DFT results

Task: estimate the PET-OMAD-S+D3(BJ) (machine-learned potential) result for Fe2P-type BaI2.
Answer: relative total energy (Pnma phase taken as zero) -1.28 meV atom⁻¹

Q: What does DFT (LDA) give for AlGaN3Sc (space group P3m1, no. 156)?
A: The volume is 9.4 A^3/atom.

Task: estimate the DFT-PBE result for HgSeTeZn (space group R3m, no. 160) (remark: doubtful).
Answer: elastic stiffness constant C44 15.59 GPa, ν_H 0.322, polycrystalline longitudinal elastic wave velocity v_l 3.175 km s⁻¹, v_t (polycrystal) 1.627 km s⁻¹ and Θ_D (elastic) 174.6 K

Q: What does DFT-PBE give for a sheet of WVSe2Te2?
A: The density of states N(E) averaged over approximately E_F ± 0.2 eV is 0.490 states/eV per atom.

Task: estimate the DFT (r2SCAN) result for VO2 (space group I4/m).
Answer: density of states N(E) averaged over approximately E_F ± 0.4 eV 0.399 states/eV per atom, spin polarisation of the electronic states near the Fermi level 99.96 % and largest single-site spin moment (m_max) 1.108 μ_B

Task: estimate the DFT (r2SCAN) result for Ge3SSe4Sn2 (space group Cm, no. 8).
Answer: unit-cell edge length a 12.70 Å, unit-cell edge length b 5.813 Å, unit-cell edge length c 9.050 Å, D_calc 5.345 g/cm³, mean nearest-neighbour distance 2.586 Å and cell angle beta (conventional cell) 131.7 °

Task: estimate the rev-vdW-DF2 result for Br3S2SbSn2 (space group Cmc21, no. 36).
Answer: harmonic mean of the directional hole effective masses 1.902 m_e

Task: estimate the DFT-PBE result for C5Si4Ta (space group Imm2, no. 44).
Answer: density of states N(E) averaged over approximately E_F ± 0.2 eV 0.194 states/eV per atom